Calculated properties

Formula	Space group	Functional	Result
Zr3Ni2	Immm	r2SCAN meta-GGA	average Bader volume of Zr 17.2 Å^3; average Bader volume of Ni 19.6 Å^3
orthorhombic Fe<sub>2</sub>LaNSi	Cmcm	r2SCAN meta-GGA	average Bader volume of La 18.8 Å^3; average Bader volume of Fe 12.6 Å^3; average Bader volume of Si 18.0 Å^3; average Bader volume of N 12.8 Å^3
monoclinic ClH<sub>2</sub>O<sub>2</sub>Tb	P2<sub>1</sub>/m	r2SCAN meta-GGA	average Bader volume of Tb 13.9 Å^3; average Bader volume of O 13.1 Å^3; average Bader volume of H 2.2 Å^3; average Bader volume of Cl 26.9 Å^3
monoclinic AgBrI<sub>2</sub>	P2<sub>1</sub>/c	r2SCAN+rVV10	average Bader volume of Ag 21.7 Å^3; average Bader volume of I 39.3 Å^3; average Bader volume of Br 33.6 Å^3
orthorhombic calcium yttrium telluride Ca<sub>2</sub>YTe<sub>3</sub>	Immm	r2SCAN+rVV10	average Bader volume of Ca 14.5 Å^3; average Bader volume of Y 17.5 Å^3; average Bader volume of Te 45.5 Å^3
tetragonal intermetallic Ba<sub>2</sub>RhZn<sub>4</sub>	I4/mmm	r2SCAN meta-GGA	average Bader volume of Ba 31.8 Å^3; average Bader volume of Rh 23.4 Å^3; average Bader volume of Zn 28.3 Å^3
tetragonal intermetallic Ir<sub>2</sub>AgZn<sub>9</sub>	P4/mmm	r2SCAN meta-GGA	average Bader volume of Ir 19.7 Å^3; average Bader volume of Ag 17.6 Å^3; average Bader volume of Zn 12.3 Å^3
triclinic Hf<sub>15</sub>O<sub>32</sub>Si	P1	r2SCAN meta-GGA	average Bader volume of Hf 9.9 Å^3; average Bader volume of Si 2.9 Å^3; average Bader volume of O 12.1 Å^3
hexagonal intermetallic La<sub>6</sub>PtSn<sub>2</sub>	P-62m	r2SCAN meta-GGA	average Bader volume of La 28.4 Å^3; average Bader volume of Pt 35.7 Å^3; average Bader volume of Sn 42.2 Å^3
Ni11Ge2Te4	P4mm	r2SCAN+rVV10	average Bader volume of Ni 11.3 Å^3; average Bader volume of Ge 12.6 Å^3; average Bader volume of Te 26.6 Å^3
tetragonal intermetallic MoCu<sub>5</sub>	P4/mmm	r2SCAN meta-GGA	average Bader volume of Mo 14.5 Å^3; average Bader volume of Cu 11.7 Å^3
monoclinic tantalum aluminum germanide TaAlGe	C2/c	r2SCAN meta-GGA	average Bader volume of Ta 18.0 Å^3; average Bader volume of Al 12.5 Å^3; average Bader volume of Ge 18.0 Å^3